When a (001) slab of Sc<sub>4</sub>ZrN<sub>4</sub> in I4/m, tetragonal (8.9 Å thick film) is calculated with DFT (r2SCAN), the N(E) within ~0.2 eV of E<sub>F</sub> is 0.347 states/eV per atom.
When a (11-20) slab of Sc<sub>4</sub>IrCoNi<sub>2</sub> in R-3m, rhombohedral (8.9 Å thick film) is calculated with BLYP, the N(E) within ~0.2 eV of E<sub>F</sub> is 0.654 states/eV per atom.
When the (10-10) surface of Ta2Ni3Ge in P63/mmc (12.6 Å film) is calculated with HSE12, the N(E) within ~0.2 eV of E<sub>F</sub> is 0.710 states/eV per atom.
When the (10-11) surface of Ta2W in P-3m1 (9.2 Å film) is calculated with hybrid DFT (HSE06), the N(E) within ~0.2 eV of E<sub>F</sub> is 0.716 states/eV per atom.
When BaPt2Sb2 in C2/m is calculated with HSE03, the N(E) within ~0.2 eV of E<sub>F</sub> is 0.490 states/eV per atom.
We ran hybrid DFT (HSE06) on a (001) surface slab of Ta<sub>4</sub>Mo (t<sub>film</sub> ≈ 8 Å, surface ∥ parent {100}_cubic) and found that its N(E) within ~0.2 eV of E<sub>F</sub> is 0.701 states/eV per atom.
When a (100) slab of ScRhPtSn in I-4m2, tetragonal (6.3 Å thick film) is calculated with DFT (LDA), the N(E) within ~0.2 eV of E<sub>F</sub> is 0.641 states/eV per atom.
We ran DFT (r2SCAN) on HfMoN<sub>2</sub> in P-6m2, hexagonal and found that its N(E) within ~0.2 eV of E<sub>F</sub> is 0.246 states/eV per atom and its average v<sub>F</sub> is 2.209 10⁵ m/s.
We ran HSEsol on a two-dimensional crystal of Hf<sub>2</sub>TaS<sub>5</sub>Te in Cm, monoclinic (1L) and found that its N(E) within ~0.2 eV of E<sub>F</sub> is 0.279 states/eV per atom.
We ran r²SCAN+rVV10 on a (10-10) slab of CoAl<sub>6</sub>Ge<sub>2</sub> in P-62m, hexagonal (11.5 Å thick film) and found that its N(E) within ~0.2 eV of E<sub>F</sub> is 0.317 states/eV per atom.
When a (100) slab of Pd<sub>4</sub>Ge in Cmmm, orthorhombic (4.0 Å thick film) is calculated with mBEEF (remark: doubtful), the N(E) within ~0.2 eV of E<sub>F</sub> is 0.534 states/eV per atom.
We ran DFT (LDA) on hexagonal MgB<sub>2</sub> and found that its N(E) within ~0.2 eV of E<sub>F</sub> is 0.225 states/eV per atom and its average v<sub>F</sub> is 8.793 10⁵ m/s.